Simulation summary

With r2SCAN+rVV10, we obtain for the band of the skeletal bend at CH bonded to two C and Hf (mixed with the skeletal bend at Hf bonded to five C, N and two O; bend of CH bonded to two C and Hf; 2 modes per cell) at the reacting site before the step O-H* + (O)2Hf(C5H5)(NMe2)* → (O)3Hf(C5H5)* + HNMe2 (earlier: HfCp(NMe2)3 binds at O-H and loses NMe2 as HNMe2, then the grafted group loses NMe2 as HNMe2 to another O-H) on amorphous SiO2 with a surface OH density of 4.1 nm⁻² (1.5 nm² cell) (remark: one small patch, and a learned potential made the glass) a share of the assigned vibration in the band of 55 %.